formula & symmetry & theory & atomic volume [Å3/atom] \\
\hline
Ca5Sb & P63/mmc & DFT-r2SCAN & 44.7 \\
Mn2RuBr7 (manganese ruthenium bromide) & P2/c & r²SCAN+U+rVV10 & 26.8 \\
TlIr3S5 & C2/m & r²SCAN+rVV10 & 19.0 \\
CoPd2Be3 & P4/mmm & DFT-r2SCAN & 10.2 \\